DFT results

crystal & space group & system & method & remark & result \\
\hline
SnCu2AgSe4 & I-42m, No. 121 & manganese-on-tin substitution, substituted fraction x = 1/4 & optPBE-vdW & - & near-Fermi-level density of states (DOS, window half-width ≈ 0.4 eV) 0.557 states/eV per atom; spin polarisation in the vicinity of the Fermi level 6.83 %; cell spin magnetic moment 2.454 μ_B; largest single-site spin moment (m_max) 3.397 μ_B \\
(100)-oriented Li3ClI2 surface & Imm2, No. 44 & 4.3 Å thin film & HSE12s & - & theoretical band gap Eg 5.8 eV \\
SrCaPt & F-43m & neutral Pt vacancy, 48-atom cell, from the pure elements & r²SCAN+rVV10 & - & formation enthalpy 2.5 eV \\
Hf3S2Se3Te & Cm, No. 8 & - & PET-OMAD-S (machine-learned potential) & doubtful: it includes the strain energy of another functional's geometry & formation energy -1.3 eV atom⁻¹ \\
PbS2 (lead disulfide) & Pnnm, No. 58 & (100) face, 10.8 Å thin film & HISS & - & theoretical band gap Eg 1.4 eV \\
(001)-oriented Al6CuNi2Rh3 surface & C2/m, No. 12 & 6.2 Å thin film & r2SCAN & - & electron work function 4.9 eV \\
PtIr & I4_1/amd, No. 141 & - & r2SCAN & - & near-Fermi-level density of states (DOS, window half-width ≈ 0.2 eV) 1.093 states/eV per atom; Fermi velocity averaged over the Fermi surface 4.613 10⁵ m/s \\
(010)-oriented Zr6C5O surface & C2/m, No. 12 & 4.9 Å thin film & PBEsol & - & E_surf 4.0 J/m^2 \\
SnSe5 & C2/m & - & TASK & - & theoretical band gap Eg 0.9 eV \\
Ba2Zr3O8 & C2/m & - & OFR2 & doubtful & mh* (harmonic average over directions) 2.819 mₑ \\
Al4Zn3PdCa2 & P-4m2, No. 115 & - & r²SCAN-L & - & near-Fermi-level density of states (DOS, window half-width ≈ 0.4 eV) 0.454 states/eV per atom \\
(100)-oriented ZnHg3Se4 surface & I-42m, No. 121 & 6.0 Å thin film & LDA & - & theoretical band gap Eg 1.2 eV \\
AlCo2Si2 & P-3m1, No. 164 & scandium-on-aluminum substitution, substituted fraction x = 1/9 & LDA & - & near-Fermi-level density of states (DOS, window half-width ≈ 0.4 eV) 0.355 states/eV per atom \\
Pt7Al & Fm-3m & neutral Al vacancy, 32-atom cell & HSE06 & - & near-Fermi-level density of states (DOS, window half-width ≈ 0.4 eV) 0.803 states/eV per atom \\
Ga3InAs2Sb2 & Cmm2, No. 35 & germanium-on-arsenic substitution, 25% Ge doping & r2SCAN & - & theoretical HOMO-LUMO gap 0.000 eV \\
AuPd2RhMg4 & R-3m, No. 166 & - & MS-B86bl & - & near-Fermi-level density of states (DOS, window half-width ≈ 0.2 eV) 0.411 states/eV per atom \\
Ti3Zr3Ge2Si & P-62m, No. 189 & - & r2SCAN & - & near-Fermi-level density of states (DOS, window half-width ≈ 0.2 eV) 0.562 states/eV per atom \\
(110)-oriented SnGa5Ti4 surface & P4/m, No. 83 & 17.9 Å thin film & LDA & - & electron work function 3.8 eV \\
ZnKP & - & (11-20) thin film, thickness: approx. 10 Å, indexing: ordered cell & HISS & - & theoretical band gap Eg 2.0 eV \\
ZrVSb & I4/mmm & - & PBEsol & - & volume 19 Å³ per atom \\
WO3 & P4/nmm & Se substituting for W, 1 in 8 & r2SCAN & - & lattice constant a 5.150 angstrom; c lattice constant 4.003 angstrom; average distance from the impurity site to the 5 nearest atoms 1.745 angstrom; relative variation of the volume per atom -4.797 % \\
CoPt3Cu3 & R3m & (11-20) surface, 5.3 Å film & PBEsol & - & E_surf 2.1 J/m^2 \\
VNb4Si3 & C2/c, No. 15 & - & r2SCAN & - & near-Fermi-level density of states (DOS, window half-width ≈ 0.4 eV) 0.566 states/eV per atom \\
UPTe & I4/mmm, No. 139 & neutral vacant phosphorus site, 30-atom supercell, elemental reference states & PET-OMat-S (machine-learned potential) & - & formation enthalpy 1.5 eV \\
Al3InN4 & Pm, No. 6 & carbon-on-nitrogen substitution (site 4 of 4), 6.25% C doping & HSE06@PBE & - & theoretical largest gap near EF 1.372 eV; theoretical HOMO-LUMO gap 1.300 eV; cell spin magnetic moment 1 μ_B; largest single-site spin moment (m_max) 0.176 μ_B \\
Zr4IrGa & P4/mcc & neutral Zr-on-Ir antisite, 24-atom cell & rev-vdW-DF2 & - & near-Fermi-level density of states (DOS, window half-width ≈ 0.4 eV) 1.155 states/eV per atom \\
AgIrZrSc & F-43m, No. 216 & neutral vacant zirconium site, 32-atom supercell, elemental reference states & r2SCAN & - & formation enthalpy 1.0 eV \\
BiSb2GaTe6 & P1, No. 1 & 2D form, 2L & HSE12s & - & theoretical band gap Eg 0.9 eV \\
Ti5S4 & I4/m, No. 87 & nitrogen-on-sulfur substitution, substituted fraction x = 1/12 & r2SCAN & - & lattice constant a 9.359 angstrom; c lattice constant 3.331 angstrom; average distance from the impurity site to the 6 nearest atoms 2.202 angstrom; relative variation of the volume per atom -1.477 % \\
(101)-oriented GaZn4Pt5 surface & P4/mmm, No. 123 & 8.4 Å thin film & PBEsol & doubtful: the cells may differ in a second way, such as a distortion that only some of them made, so their differences needn't come from the stated change & E_surf 1.8 J/m^2 \\
SrP4 & P2_1/c, No. 14 & neutral vacant phosphorus site (3-fold site), supercell size: 30 atoms & r2SCAN & - & cell spin magnetic moment 1 μ_B; largest single-site spin moment (m_max) 0.229 μ_B \\
Al2Fe3Si3 & P-1, No. 2 & hafnium-on-iron substitution (12-fold site), substituted fraction x = 1/12 & HSE06 & doubtful: it includes the strain energy of another functional's geometry & substitution energy 3.5 eV \\